Compound; System; Method; Remark; Closest N···Ti contact, N of the molecule to Ti of the surface [Å]; Closest Hf···Si contact, Hf of the molecule to Si of the surface [Å]; Maximum Hf-N bond elongation upon adsorption [%]; q_Bader of the adsorbed molecule [e]
clean TiSi2(001) with the C54 structure; tetrakis(ethylmethylamido)hafnium adsorbed, in-plane cell area 1.57 nm²; r2SCAN+rVV10; "includes a rearrangement of the surface; the slab has a lower form"; 2.12; 2.88; 17; -0.27